DFT results

r²SCAN+rVV10 run on polar o-ZrO₂ with 3.12% of the cations replaced by Ti, unstressed, disorder represented by a single Zr₃₁TiO₆₄ quasirandom cell finished: volumetric mass density = 5.996 g/cm^3, effective phonon frequency of the polar modes = 300 1/cm
r²SCAN+rVV10 run on HfO₂ (polar orthorhombic, No. 29) doped with Y and Ta on 6.25% and 6.25% of the cation sites respectively, (001)-oriented film at +2% biaxial strain, single Hf₂₈Y₂Ta₂O₆₄ special quasirandom structure finished: volumetric mass density = 9.936 g/cm^3, effective phonon frequency of the polar modes = 281 1/cm
r²SCAN+rVV10 run on monoclinic (P21/c) ZrO2 with In on 3.12% of the cation sites and Ta on 3.12% of the cation sites, stress-free, one quasi-random Zr30InTaO64 cell finished: volumetric mass density = 6.023 g/cm^3, effective phonon frequency of the polar modes = 347 1/cm
rev-vdW-DF2 run on solid Hf(thd)3(NO3), P1̄ molecular crystal, primitive cell of 2 formula units, disorder represented by an ordered model finished: mass per unit volume = 1.410 g/cm^3
rev-vdW-DF2 run on solid Ti2(C4H11N)4(NtBu)2Cl4 (C4H11N has SMILES CC(C)(C)N), molecular solid, space group: P21/c, formula units per primitive cell: 2 finished: mass per unit volume = 1.268 g/cm^3, unique-axis length = 10.306 Å
DFT-PBEsol run on amorphous phase of Cu₈₀C₂₀, rapidly cooled from the liquid state (remark: some light atoms bonded to each other; not fully relaxed; a learned potential made the glass) finished: density d = 7.97 g/cm^3
rev-vdW-DF2 run on solid Ru(C5H4I)(C5H5) (C5H4I has SMILES Ic1cc[cH-]c1), molecular crystal, space group Pc, 4 formula units per primitive cell, hypothetical packing copied from the Fe analogue finished: mass per unit volume = 2.517 g/cm^3, unique-axis length = 9.943 Å
r²SCAN+rVV10 run on m-Hf₀.₅Zr₀.₅O₂ (space group P21/c) with uncompensated oxygen vacancies at 1.56% of oxygen sites, unstressed, disorder represented by a single Hf₁₆Zr₁₆O₆₃ quasirandom cell finished: volumetric mass density = 7.995 g/cm^3, effective phonon frequency of the polar modes = 351 1/cm
r²SCAN+rVV10 run on AlN (wurtzite), Hf content 6.25% of cation sites, compensating cation vacancies 2.08% of cation sites, (0001)-oriented film at 0% biaxial strain, single Al₄₄Hf₃N₄₈ special quasirandom structure finished: volumetric mass density = 3.889 g/cm^3, effective polar optical phonon frequency in the plane normal to c = 649 1/cm, effective IR-active phonon frequency for E ∥ c = 581 1/cm
r²SCAN+rVV10 run on wurtzite GaN with B on 16.7% of the cation sites, (0001) film at -1% biaxial strain, one quasi-random Ga40B8N48 cell finished: volumetric mass density = 6.057 g/cm^3, effective polar optical phonon frequency in the plane normal to c = 603 1/cm, effective IR-active phonon frequency for E ∥ c = 539 1/cm
r²SCAN+rVV10 run on vacancy-compensated Be-doped HfO₂ (monoclinic, P21/c) with 3.12% Be on cation sites and 1.56% vacancies on O sites, epitaxially strained to the (111) plane of the polar phase at 0% biaxial strain, in its own lowest-energy orientation, single Hf₃₁BeO₆₃ SQS (remark: the monoclinic phase is strongly distorted) finished: volumetric mass density = 9.773 g/cm^3, effective phonon frequency of the polar modes = 279 1/cm
r²SCAN+rVV10 run on polar orthorhombic ZrO₂ (Pca2₁) with N on 3.12% of anion sites, charge-compensated by vacancies on 1.56% of O sites, Zr₃₂O₆₁N₂ cell, film with (001) orientation at +2% equibiaxial strain finished: volumetric mass density = 5.819 g/cm^3, effective phonon frequency of the polar modes = 287 1/cm